DFT results

[HSE06 ΔSCF on r2SCAN geometries] diamond cubic elemental silicon (space group No. 227), (C_Si + Sb_Si) complex, charge -1, atom: Sb with 3 Si at 2.56 to 2.57 Å and 1 C at 2.94 Å, part of the defect (remark: such values missed their lab check, which had only other elements; one k-point can split like atoms by about 0.3 eV): Sb 3d core-level shift with respect to Sb_Si in the +1 charge state = -1.49 eV